{"formula": "LiCrBr4", "sg": "P2/m", "xc": "r2SCAN+U+rVV10", "mh* (∥ b) [m0]": 0.59, "hole effective mass mh* at 20° from [100] [m0]": 31}
{"formula": "ordered Sr₂Sb₀.₅As₀.₅", "sg": "P4/mmm", "xc": "r2SCAN+rVV10", "absorptive part of the interband relative permittivity at 0.5 eV": 1.9, "absorptive part of the interband relative permittivity at 0.75 eV": 0.82, "absorptive part of the interband relative permittivity at 1 eV": 0.35, "absorptive part of the interband relative permittivity at 1.25 eV": 1.1, "absorptive part of the interband relative permittivity at 1.5 eV": 2.3, "absorptive part of the interband relative permittivity at 2 eV": 2.8}
{"formula": "Al₉CaRh₂", "sg": "I4₁/amd", "xc": "r2SCAN meta-GGA", "Ca 3d PDOS at EF (states/eV/Ca atom)": 0.36, "Rh 4d PDOS at EF (states/eV/Rh atom)": 0.32, "Al 3p PDOS at EF (states/eV/Al atom)": 0.26}
{"formula": "AlCr₆Si", "sg": "Pm-3", "xc": "r2SCAN meta-GGA", "spectral reflectance R(λ) at 450 nm [%]": 57, "spectral reflectance R(λ) at 550 nm [%]": 54, "spectral reflectance R(λ) at 633 nm [%]": 56, "spectral reflectance R(λ) at 650 nm [%]": 57}
{"formula": "CuO₃Ra₂", "sg": "Immm", "xc": "r2SCAN shifted to the HSE06 gap", "calculated offset of the absorption onset above the band gap [eV]": 0.42, "E_onset (direct absorption, α = 10/μm) [eV]": 2.92, "direct absorption coefficient at 589 nm [per μm]": 0.00, "η_max of an ideal 0.5 μm thick solar cell (direct transitions only) [%]": 4.7}
{"formula": "CaEuO₇P₂", "sg": "P-1", "xc": "r2SCAN shifted to the HSE06 gap", "refractive index n (λ → ∞)": 1.66, "high-frequency dielectric constant ε∞": 2.74, "refractive index at a wavelength of 589 nm": 1.67, "zero-frequency electronic birefringence Δn(0)": 0.019, "birefringence Δn at 589 nm": 0.023, "Vd": 42}
{"formula": "Co₂PtSi₄", "sg": "R-3m", "xc": "r2SCAN meta-GGA", "elastic stiffness C11 [GPa]": 261, "elastic stiffness C12 [GPa]": 186, "elastic stiffness C13 [GPa]": 109, "elastic stiffness C33 [GPa]": 411, "elastic stiffness C44 [GPa]": 113, "elastic stiffness C14 [GPa]": 15.6}
{"formula": "YV2Pd9", "sg": "P4/mmm", "xc": "r2SCAN meta-GGA", "nearest-neighbour bond length d(V–Pd) [Å]": 2.70, "smallest palladium–palladium separation d_min [Å]": 2.73, "nearest-neighbour bond length d(Y–Pd) [Å]": 2.79}
{"formula": "HfZr₅", "sg": "Cmmm", "xc": "r2SCAN meta-GGA", "atomic volume [Å3/atom]": 23.2}
{"formula": "BeO₆Sb₂", "sg": "P4₂/mnm", "xc": "r2SCAN shifted to the HSE06 gap", "ordinary index no at 589 nm (E ⊥ c)": 1.95, "refractive index along the c axis at 589 nm": 2.03}
{"formula": "CaNpO₈Se₂", "sg": "P-1", "xc": "r2SCAN meta-GGA", "convex hull distance ΔE_hull [meV atom⁻¹]": 0.0, "atomization energy per atom [eV per atom]": 4.93, "calculated density [g/cm^3]": 5.10, "energy of formation including the spin-orbit interaction [eV per atom]": -2.086}
{"formula": "NdAgAs2", "sg": "Pnma", "xc": "r2SCAN meta-GGA", "E_form [eV per atom]": -0.90}
{"formula": "F₃O₂Pt₂", "sg": "C2/c", "xc": "r2SCAN meta-GGA", "average Bader charge of Pt [e]": 1.66, "average Bader charge of O [e]": -0.79, "average Bader charge of F [e]": -0.58}
{"formula": "Cs₄La₃O₈Y", "sg": "R-3m", "xc": "r2SCAN with spin–orbit coupling", "valence-band spin splitting [meV]": 0.00, "valence-band spin-splitting strength αv [eV Å]": 0.00, "conduction band spin-splitting energy [meV]": 0.00, "conduction-band spin-splitting coefficient α [eV Å]": 0.00}
{"formula": "AlGa₂Pd", "sg": "Cmcm", "xc": "r2SCAN meta-GGA", "ρλ figure of merit along the worst transport axis [×10⁻¹⁶ Ω m²]": 17.5}
{"formula": "FO₂W", "sg": "Pc", "xc": "r2SCAN+U", "E_form [eV per atom]": -2.34}